## Y0.625Ca0.375TiO3 (Pnma), random alloy
r2SCAN+U results
volume: 11.5 Å³/atom

## NaAuBr4 (P21/c, no. 14)
r2SCAN+rVV10 results
formation energy: -0.74 eV/atom

## Ba2CaIn2P4 (C2/m, no. 12), (001) facet, top layer Ba, then P
r2SCAN+rVV10 results
remark: The ionisation energy lies outside the usual range, so it may be wrong
surface energy: 0.75 J/m2

## BeAs2 (C2/c, no. 15), substitutional Te impurity at the As site (TeAs), 8f site at (0.24, 0.31, 0.25), most favorable growth conditions for the defect
r2SCAN with HSE06 band edges results
formation energy with Fermi level at valence band top (charge +1): 0.56 eV
formation energy with Fermi level at valence band top (charge 0): 1.55 eV

## LaPdGa (Pnma, no. 62), (001) facet, top layer La, then Pd
r²SCAN results
tensile surface stress averaged over directions: 1.9 N/m

## B2 cobalt monoaluminide (Pm-3m, no. 221), (100) facet, top layer Co, then Al and, on the other side, top layer Al, then Co
r²SCAN results
mean surface energy: 2.91 J/m²
mean tensile surface stress averaged over directions: 2.4 N/m

## potassium calcium trifluoride (KCaF3) (Pnma, no. 62), substitutional S impurity at the F site (SF), Wyckoff position 8d at (0.21, 0.54, 0.71)
r2SCAN with HSE06 band edges results
remark: further charges may be stable
unpaired electrons (charge +3): 0.00
unpaired electrons (charge +2): 1
unpaired electrons (charge +1): 0.00
unpaired electrons (charge 0): 1
unpaired electrons (charge -1): 0.00

## CaLa2TiO6 (P21/c, no. 14), (111) facet, top layer O, then O and 2 O, from the bulk band edges
r²SCAN results
electron affinity: 2.29 eV